Calculated properties

| Compound | Space group | Theory | Result |
|---|---|---|---|
| tetragonal ordered CdS0.8Se0.2 | I-4m2, #119 | PET-OMat-S (machine-learned potential) | volume per atom 27 Å³/atom |
| orthorhombic ordered Hf0.5Zr0.5SiO4 | C222, #21 | DFT-PBEsol | density ρ 5.546 g/cm^3; average nearest-neighbour interatomic distance 1.830 Å; unit-cell parameter a 5.254 Å; b-axis length 9.844 Å; c-axis lattice parameter 5.254 Å; average of the 6 shortest interatomic distances from the Si site 1.834 Å |